First-principles data

single Zn adatom at a close-packed step of Rh(100) by transition-state theory on r²SCAN+rVV10 with PBEsol's prefactor (remark: this method missed its lab check on barriers; the program warned about an electronic state; the slab's magnetism may be an artefact) → k<sub>edge</sub> per path for hopping along the step foot (T = 25 °C) 9800 s⁻¹, k<sub>edge</sub> per path for hopping along the step foot (T = 100 °C) 540000 s⁻¹, k<sub>edge</sub> per path for hopping along the step foot (T = 250 °C) 5.1e+07 s⁻¹, k<sub>edge</sub> per path for hopping along the step foot (T = 400 °C) 6.4e+08 s⁻¹
lone Mn adatom on stepped Ir(111) at the B step (triangular microfacet) by transition-state theory on RPBE with r²SCAN+rVV10's prefactor (remark: the same calculation in r2SCAN+rVV10 missed its lab check on barriers) → k<sub>edge</sub> per path for hopping along the step foot (T = 25 °C) 1.3e+06 s⁻¹, k<sub>edge</sub> per path for hopping along the step foot (T = 100 °C) 2.3e+07 s⁻¹, k<sub>edge</sub> per path for hopping along the step foot (T = 250 °C) 6e+08 s⁻¹, k<sub>edge</sub> per path for hopping along the step foot (T = 400 °C) 3.7e+09 s⁻¹